Ca2Cu4GeSi (space group #164)
functional: r²SCAN
absorption of a small sphere in water (400 to 700 nm): 26 μm²/μm³
absorption of a small sphere in water (700 to 1350 nm): 5.5 μm²/μm³

W2Mo (space group P-3m1)
functional: r²SCAN
absorption of a small sphere in water (400 to 700 nm): 9.8 μm²/μm³
absorption of a small sphere in water (700 to 1350 nm): 5.2 μm²/μm³

ZrPd6Pt2 (space group C2/m)
functional: r²SCAN
absorption of a small sphere in water (400 to 700 nm): 14 μm²/μm³
absorption of a small sphere in water (700 to 1350 nm): 3.4 μm²/μm³

MnFe (space group #74)
functional: r²SCAN
absorption of a small sphere in water (400 to 700 nm): 14 μm²/μm³
absorption of a small sphere in water (700 to 1350 nm): 3.9 μm²/μm³

BiSn2Te3 (space group #71)
functional: r2SCAN+rVV10
absorption of a small sphere in water (400 to 700 nm): 8.7 μm²/μm³
absorption of a small sphere in water (700 to 1350 nm): 2.7 μm²/μm³

BaAg4In6 (space group #187)
functional: r²SCAN
absorption of a small sphere in water (400 to 700 nm): 12 μm²/μm³
absorption of a small sphere in water (700 to 1350 nm): 2.9 μm²/μm³

Mg4Pd2CuAu (space group #166)
functional: r²SCAN
absorption of a small sphere in water (400 to 700 nm): 25 μm²/μm³
absorption of a small sphere in water (700 to 1350 nm): 1.4 μm²/μm³

Pd4Pt5Al4 (space group I4/m)
functional: r²SCAN
absorption of a small sphere in water (400 to 700 nm): 19 μm²/μm³
absorption of a small sphere in water (700 to 1350 nm): 4.3 μm²/μm³

Pt5ZnBi (space group #123)
functional: r²SCAN
absorption of a small sphere in water (400 to 700 nm): 12 μm²/μm³
absorption of a small sphere in water (700 to 1350 nm): 3.1 μm²/μm³

Sc6Al2ON (space group #225)
functional: r²SCAN
absorption of a small sphere in water (400 to 700 nm): 14 μm²/μm³
absorption of a small sphere in water (700 to 1350 nm): 3.0 μm²/μm³

TmMg2 (space group #194)
functional: r²SCAN
absorption of a small sphere in water (400 to 700 nm): 23 μm²/μm³
absorption of a small sphere in water (700 to 1350 nm): 4.9 μm²/μm³

Ti5Nb2 (space group #15)
functional: r²SCAN
absorption of a small sphere in water (400 to 700 nm): 12 μm²/μm³
absorption of a small sphere in water (700 to 1350 nm): 4.0 μm²/μm³

La6Ge2AsS3 (space group #12)
functional: r2SCAN+rVV10
absorption of a small sphere in water (400 to 700 nm): 14 μm²/μm³
absorption of a small sphere in water (700 to 1350 nm): 8.0 μm²/μm³

Ca5LaTl6 (space group Cmmm)
functional: r²SCAN
absorption of a small sphere in water (400 to 700 nm): 25 μm²/μm³
absorption of a small sphere in water (700 to 1350 nm): 4.9 μm²/μm³

CaSi2 (space group #186)
functional: r²SCAN
absorption of a small sphere in water (400 to 700 nm): 6.0 μm²/μm³
absorption of a small sphere in water (700 to 1350 nm): 1.6 μm²/μm³

Hf2N (space group #136)
functional: r²SCAN
absorption of a small sphere in water (400 to 700 nm): 18 μm²/μm³
absorption of a small sphere in water (700 to 1350 nm): 7.4 μm²/μm³